First-principles data

## reaction Ru(C6H6)(chd)* → Ru(cyclo[CCHCHCHCHCH])(chd)* + H* on Al/Ru-terminated RuAl(110), chd: 1,3-cyclohexadiene
r2SCAN+rVV10//rev-vdW-DF2 results
remark: this method puts whole depositions too far uphill; an adsorbate's ring lies on the surface, and has nearly left its metal; the slab's lower magnetic state isn't used
ΔE$_{rxn}$ (species adsorbed separately): -2.77 eV

## the reaction Ti(N(CH3)2)2Cl2* + SiCl3* → Ti(N(CH3)2)2Cl* + SiCl4* on Si/Ti-terminated C54-TiSi2(131) (axes a < b < c)
optB88-vdW//rev-vdW-DF2 results
remark: this method puts whole depositions too far uphill
ΔE$_{rxn}$ (species adsorbed separately): 1.52 eV

## reaction AlCl2I* → AlClI* + Cl* on Al-terminated D023-ZrAl3(110)
RPBE//rev-vdW-DF2 results
remark: this method puts whole depositions too far uphill
ΔE$_{rxn}$ (species adsorbed separately): -0.16 eV

## α-AlF3(01-12) with one added AlF3 unit, ligand transfer F* + Al(NMe2)3 → NMe2* + AlF(NMe2)2, which hands NMe2 to the added Al atom (originally bonded to 5 F), 1.92 nm² cell
ωB97M-V//r2SCAN+rVV10 results
remark: not checked against measurements; the product has a lower form
reaction energy at infinite separation of both reactants and products: -0.05 eV

## Ge(110), with one H on each top Ge atom, etch step (*Ge)(*GeH)2Ge• + PF5(g) → (*Ge)(*GeH)2GeF + PF4(g) (the dangling bond taking F from PF5), 1.36 nm² cell
rev-vdW-DF2//r2SCAN+rVV10 results
remark: not checked against measurements
energy of reaction for infinitely separated reactants and products: 0.56 eV
energy of reaction from infinitely separated reactants to surface-bound products prior to desorption: 0.20 eV
energy required to desorb the volatile reaction product: 0.36 eV

## amorphous CaMgSi$_2$O$_6$ network, reaction Ca-O + NH3 → Ca-NH2 + H-O of one molecule with one Ca-O bond, lowest obtained in a survey of bonds of the same type
rev-vdW-DF2 on r2SCAN+rVV10 geometries results
remark: the same calculation in r2SCAN+rVV10 missed its lab check on reaction energies; a learned potential made the glass; the search is unsure in glasses with a metal; the attacked bond doesn't fully break
net reaction energy E$_{rxn}$ (reference: molecule in vacuum and empty glass matrix, negative values favorable): 0.64 eV

## otherwise clean Si$_{0.5}$Ge$_{0.5}$(001)-(2×1) coherently strained to Si (−2.0% strain), reaction PHC(CH3)3* → PC(CH3)3* + H* (decomposition of an adsorbed fragment; the group's H moves to a surface Ge atom that is three or more bonds from its site, and its P atom bonds to a surface Si atom that is two bonds from its site) at the two atoms of one dimer (Si-PHC(CH3)3 and Si-H), 2.36 nm² simulation cell
HSE06-D3(BJ)//r2SCAN+rVV10 results
remark: not checked against measurements; one random arrangement of the alloy
energy change of the reaction: -0.04 eV
ΔE$_r$ (product at best site found): -0.32 eV

## the reaction Ti(N(CH3)2)(NH3)(Cp)* → Ti(N(CH3)2)(Cp)* + NH3* on N/Ti-terminated TiN(100)
rev-vdW-DF2 results
remark: this method puts whole depositions too far uphill
ΔE$_{rxn}$ (species adsorbed separately): -0.41 eV

## HCOOH(ads) → HCOO(ads) + H(ads) on acetylacetonate-covered Ir(111) (1.9 ligands/nm²), 1.61 nm² cell, acac: acetylacetonate
RPBE//rev-vdW-DF2 results
remark: not checked against measurements
ΔE$_{rxn}$ (species adsorbed separately): -0.46 eV

## hydroxyl-terminated α-Al$_2$O$_3$(0001), 15.3 bridging OH per nm², reaction O-H* + VCl4 → O-VCl3* + HCl (first ligand exchange), 1.37 nm² simulation cell
RPBE//r2SCAN+rVV10 results
remark: not checked against measurements
reaction energy from separated reactants to separated products, best site found: -0.23 eV

## Al(C$_2$H$_5$)I$_2$* → Al(C$_2$H$_5$)I* + I* step on the (101) face of Al/Cu-terminated θ-CuAl$_2$
optB88-vdW//rev-vdW-DF2 results
remark: this method puts whole depositions too far uphill
ΔE$_{rxn}$ (species adsorbed separately): -0.05 eV

## the reaction SiH2I2* → SiHI2* + H* on Si-terminated tetragonal MoSi2(112) precovered with 2.4 (CH3)3CN per nm², 1.65 nm² cell
optB88-vdW//rev-vdW-DF2 results
remark: not checked against measurements
ΔE$_{rxn}$ (species adsorbed separately): -1.02 eV

## otherwise H-covered Ge(001)-2×1, reaction F* + H* → HF(g) (recombinative desorption) at the two atoms of one dimer (Ge-F and Sn-H), 2.56 nm² cell
rev-vdW-DF2//r2SCAN+rVV10 results
remark: not checked against measurements
overall reaction energy, products separated: 1.00 eV
energy of reaction to the adsorbed products (desorption not included): 0.82 eV
E$_{des}$ (product): 0.18 eV

## H loss from cyclo[CH$_2$CH$_2$CH$_2$CH$_2$CH$_2$CH$_2$]* to the surface, giving cyclo[CH$_2$CH$_2$CH$_2$CH$_2$CH$_2$CH]* + H*, on Rh(100)
r2SCAN+rVV10//rev-vdW-DF2 results
remark: not checked against measurements
ΔE$_{rxn}$ (species adsorbed separately): -0.19 eV

## SiCl$_2$OCH$_3$* decomposition to CH$_3$O* and SiCl$_2$* over the Si-terminated (210) facet of HfSi (lattice parameters ordered b < c < a)
rev-vdW-DF2 results
remark: not checked against measurements
ΔE$_{rxn}$ (species adsorbed separately): 0.12 eV

## the reaction ZrBr2* → ZrBr* + Br* on Si-terminated ZrSi2(021) (axes c < a < b)
RPBE//rev-vdW-DF2 results
remark: this method puts whole depositions too far uphill
ΔE$_{rxn}$ (species adsorbed separately): 0.00 eV

## LaF$_3$(0001) surface, ligand transfer F* + Al(CH3)2(OCH3) → OCH3* + AlF(CH3)2, which hands OCH3 to a top La atom (originally bonded to 9 F), in-plane supercell area: 1.33 nm2
HSE06-D3(BJ)//r2SCAN+rVV10 results
remark: not checked against measurements; other bonds change too
reaction energy at infinite separation of both reactants and products: -0.08 eV
energy change from the separated reactants to the products as adsorbed, desorption not included: -2.11 eV
reaction energy of the product desorption step: 2.03 eV

## reaction Al(Me-amd)(CH3)2* → Al(Me-amd)(CH3)* + CH3* on Al-terminated Ni2Al3(10-11), Me-amd: N,N'-dimethylacetamidinate
optB88-vdW//rev-vdW-DF2 results
remark: this method puts whole depositions too far uphill
ΔE$_{rxn}$ (species adsorbed separately): -0.69 eV

## SiH$_2$Cl$_2$(ads) → SiH$_2$Cl(ads) + Cl(ads) on Si-terminated IrSi(011), axes b < a < c, at an Ir precoverage of 19.1 nm⁻², periodic surface cell of 1.57 square nanometres
r2SCAN+rVV10//rev-vdW-DF2 results
remark: not checked against measurements; the surface itself rearranges; it may split as it lands; an adsorbed state may be short-lived
ΔE$_{rxn}$ (species adsorbed separately): -1.34 eV

## elementary step CH$_2$CHCH$_2$* + O* → CH$_2$CHCH* + OH* on Pt(111)
r2SCAN+rVV10//rev-vdW-DF2 results
remark: not checked against measurements
ΔE$_{rxn}$ (species adsorbed separately): 0.16 eV

## mono-H-terminated Si(110), one H per top-layer Si, etch step (*Si)(*SiH)SiBr2 + Br(g) → Si-Br-Si, with the radical bridging the two atoms whose bond has parted (Br• breaking the Si-Si chain bond; once the site has reacted with 1 HBr), in-plane supercell area: 1.25 nm2
r2SCAN+rVV10 results
remark: not checked against measurements; other bonds change too; without the halogen atom's spin-orbit coupling
ΔE from the separated reactants to the product: -1.43 eV

## the reaction CH2* → CH* + H* on Al/Cu-terminated η2-CuAl(001) (axes b < c < a)
rev-vdW-DF2 results
remark: not checked against measurements
ΔE$_{rxn}$ (species adsorbed separately): 0.48 eV

## surface-fluorinated monoclinic ZrO$_2$($\bar{1}$11) (F coverage: 18.0 atoms/nm²), ligand transfer F* + AlCl(CH3)2 → Cl* + AlF(CH3)2, which hands Cl to a top Zr atom (originally bonded to 5 F and 3 O; already with 2 Cl in place of as many F), in-plane supercell area: 1.33 nm2
ωB97M-V//r2SCAN+rVV10 results
remark: not checked against measurements; the ligand ends on another atom; the starting surface has a lower form; the surface is metastable, as it has a lower form
reaction energy at infinite separation of both reactants and products: 0.13 eV
reaction energy of the product desorption step: 1.17 eV

## otherwise bare GaSb(110), reaction C2H5* → H* + C2H4(g) (β-hydride elimination; the group's β H atom goes to a surface Sb atom that is three or more bonds from its site) at two bonded surface atoms (Ga-C2H5 and bare Sb), 1.58 nm² simulation cell
HSE06-D3(BJ)//r2SCAN+rVV10 results
remark: not checked against measurements; its electronic state is in doubt
overall reaction energy, products separated: 2.07 eV
reaction energy to the separated products at the best site found: 1.63 eV
energy of reaction to the adsorbed products (desorption not included): 1.67 eV